First-principles data

- cubic PtAsP (P2₁3, cubic), conduction electrons: r2SCAN + spin-orbit coupling (remark: The undoped crystal's own electrons and holes change the coefficient by 10 μV/K or more up to 10¹⁹ per cm³ at 900 K, and the second set's often at heavier doping and lower temperature too. Those values hang on the gap, and on giving electrons and holes the same relaxation time. r2SCAN usually makes a gap too narrow. HSE06 gives these bands a gap of 1.10 eV) highest power factor normalised by the relaxation time at 300 K 16 ×10¹⁰ W/(m K² s), highest power factor normalised by the relaxation time at 600 K 50 ×10¹⁰ W/(m K² s), highest power factor normalised by the relaxation time at 900 K 92 ×10¹⁰ W/(m K² s)
- YIr3B2 (P6/mmm): r2SCAN axial thermal expansivity (1/a)(da/dT) at 300 K 3.2 10⁻⁶/K, α_b (300 K) 3.2 10⁻⁶/K, c-axis CTE at 300 K 19.9 10⁻⁶/K
- stillwellite-type PrGeBO₅ (P3₁, trigonal): r2SCAN r.m.s. amplitude of thermal vibration of Pr along the c-axis at T = 298 K 0.069 angstrom, root mean square atomic displacement (Pr, ⊥ c, 298 K) 0.068 angstrom, r.m.s. amplitude of thermal vibration of Ge along the c-axis at T = 298 K 0.056 angstrom, root mean square atomic displacement (Ge, ⊥ c, 298 K) 0.066 angstrom, r.m.s. amplitude of thermal vibration of B along the c-axis at T = 298 K 0.065 angstrom, root mean square atomic displacement (B, ⊥ c, 298 K) 0.070 angstrom
- rhombohedral ScAuO₂ (R3̄m, rhombohedral): r2SCAN r.m.s. amplitude of thermal vibration of Au along the c-axis at T = 298 K 0.069 angstrom, root mean square atomic displacement (Au, ⊥ c, 298 K) 0.100 angstrom, r.m.s. amplitude of thermal vibration of Sc along the c-axis at T = 298 K 0.107 angstrom, root mean square atomic displacement (Sc, ⊥ c, 298 K) 0.066 angstrom, r.m.s. amplitude of thermal vibration of O along the c-axis at T = 298 K 0.074 angstrom, root mean square atomic displacement (O, ⊥ c, 298 K) 0.082 angstrom